* V6InSb(210) surface in Pm-3, no. 200: r2SCAN meta-GGA workfunction 4.21 eV
* MgTe in Pm-3n, no. 223: r2SCAN+rVV10 magnetization M 0.00 μ_B/atom